Simulation summary

formula, symmetry, case, theory, largest shift of a host atom [Å]
ordered Ba0.5Sr0.5Cl2, "P4/mmm, tetragonal", "neutral Cl(i), cell size N_atoms = 24", DFT-PBEsol, 0.121
BC8 silicon, -, "neutral Si(i), cell size N_atoms = 32", DFT-PBE, 0.759
rutile germanium dioxide, "P42/mnm, tetragonal", "neutral H(i), cell size N_atoms = 24", DFT (r2SCAN), 0.229
YScAlN3, "P3m1, trigonal", "neutral Li(i), cell size N_atoms = 24", DFT (LDA), 0.220